Computed values

## monoclinic MnIr5 (space group P2/m)
r²SCAN, from the Fermi surface results
mean plasma frequency: 5.49 eV

## tetragonal Ti3ReNiCu3 (space group P4mm)
r²SCAN, from the Fermi surface results
mean plasma frequency: 3.13 eV

## hexagonal AcAl4 (space group P-6m2)
r²SCAN, from the Fermi surface results
mean plasma frequency: 4.86 eV

## orthorhombic ThRu3 (space group Cmcm)
r²SCAN, from the Fermi surface results
mean plasma frequency: 3.74 eV

## Zr6Ni16Si7 G-phase
r²SCAN, from the Fermi surface results
mean plasma frequency: 1.93 eV

## Ni2ZrSi (space group P63/mmc)
r²SCAN, from the Fermi surface results
mean plasma frequency: 3.49 eV

## WRu2Os (space group Cmcm)
r²SCAN, from the Fermi surface results
mean plasma frequency: 5.68 eV

## orthorhombic TaW3N6 (space group Pmn2_1)
r²SCAN, from the Fermi surface results
mean plasma frequency: 2.13 eV

## cubic Laves phase lanthanum dialuminide
r²SCAN, from the Fermi surface results
mean plasma frequency: 3.84 eV

## B2 CoGa (space group Pm-3m)
r²SCAN, from the Fermi surface results
mean plasma frequency: 4.61 eV

## YCo2Si2 (space group I4/mmm)
r²SCAN, from the Fermi surface results
mean plasma frequency: 4.08 eV

## Zr2Ta4Ni6Al (space group R-3m)
r²SCAN, from the Fermi surface results
mean plasma frequency: 2.81 eV

## orthorhombic PaCoSi (space group Pnma)
r²SCAN, from the Fermi surface results
mean plasma frequency: 0.63 eV

## rhombohedral iron monoaluminide (space group R-3m)
r²SCAN, from the Fermi surface results
mean plasma frequency: 3.28 eV

## orthorhombic MoReIr2 (space group Pmm2)
r²SCAN, from the Fermi surface results
mean plasma frequency: 6.28 eV

## rhombohedral Ta8Ni3Al13 (space group R-3m)
r²SCAN, from the Fermi surface results
mean plasma frequency: 2.41 eV

## Hf3GeSi5 (space group Cmcm)
r²SCAN, from the Fermi surface results
mean plasma frequency: 3.49 eV

## NiRuAl2 (space group Fm-3m)
r²SCAN, from the Fermi surface results
mean plasma frequency: 4.94 eV

## hexagonal ScTi3Ni12 (space group P-6m2)
r²SCAN, from the Fermi surface results
mean plasma frequency: 2.20 eV

## orthorhombic WTcIr2 (space group Cmcm)
r²SCAN, from the Fermi surface results
mean plasma frequency: 5.26 eV

## trigonal Ta22TlGa5SnC16 (space group P3m1)
r²SCAN, from the Fermi surface results
mean plasma frequency: 2.80 eV

## orthorhombic Re3Ni2Ir (space group Pmma)
r²SCAN, from the Fermi surface results
mean plasma frequency: 3.65 eV

## rhombohedral Sn4SbTe2 (space group R-3m)
r²SCAN, from the Fermi surface results
mean plasma frequency: 1.52 eV

## AuCu3-type uranium trialuminide
r²SCAN, from the Fermi surface results
mean plasma frequency: 4.83 eV

## ScPtAl (space group P-62m)
r²SCAN, from the Fermi surface results
mean plasma frequency: 4.38 eV

## rhombohedral Ta3C2 (space group R-3c)
r²SCAN, from the Fermi surface results
mean plasma frequency: 3.92 eV

## orthorhombic TiTa3Ni12 (space group Fmm2)
r²SCAN, from the Fermi surface results
mean plasma frequency: 3.38 eV

## full-Heusler Ru2VGa
r²SCAN, from the Fermi surface results
mean plasma frequency: 2.13 eV

## monoclinic MnIr2 (space group Cm)
r²SCAN, from the Fermi surface results
mean plasma frequency: 3.51 eV

## PaNi5 (space group F-43m)
r²SCAN, from the Fermi surface results
mean plasma frequency: 2.37 eV

## rhombohedral LuSc3Al8 (space group R3m)
r²SCAN, from the Fermi surface results
mean plasma frequency: 4.01 eV

## trigonal Nb3GaSi5 (space group P3_121)
r²SCAN, from the Fermi surface results
mean plasma frequency: 3.13 eV